## Al self-diffusion along the Σ13 (510)[001] symmetric tilt grain boundary in fcc Al
RPBE results
remark: the same calculation in r2SCAN missed its lab check
Al vacancy formation energy: 0.23 eV
E_f(Al_i): 0.15 eV